DFT results

Calculations on Co2ClF3 (R-3m) with r2SCAN+U yield a ΔEf of -1.95 eV/atom. With r²SCAN, we obtain for LiLaSn (P63/mmc) a B0 of 48 GPa. With r²SCAN, we obtain for MgCuGe (P4/nmm) a cell volume per atom of 16.3 Å^3/atom. Calculations on LuUIr2 (Fm-3m) with r²SCAN yield a calculated band gap of 0.00 eV. Calculations on NaEuW2O6 (Fm-3m) with r²SCAN yield a magnetic moment of 0.69 μ_B/atom. With r²SCAN, we obtain for LaMgAg (P-62m) a magnetic moment of 0.00 μ_B/atom. Calculations on Cr(BF4)F (C2) with r2SCAN+rVV10 yield a magnetic moment of 0.00 μ_B/atom. Calculations on sodium hexafluorobismuthate (R-3) with GGA-PBE yield a modulus of rigidity (G) of 6.2 GPa and a Young's modulus of 13 GPa. With r²SCAN, we obtain for silver perrhenate (I4_1/amd) a magnetic moment of 0.00 μ_B/atom. Calculations on MnFeCoAs (F-43m) with r²SCAN yield a calculated band gap of 0.00 eV. Calculations on MgAs2O6 (P4_2/mnm) with GGA-PBE yield a mass per unit volume of 5.07 g/cm³, an energy relative to competing phases of 121 meV per atom and a cohesive energy Ec of 4.36 eV/atom. Calculations on rhombohedral yttrium oxychloride with vdW-DF-cx yield a magnetic moment of 0.00 μ_B/atom.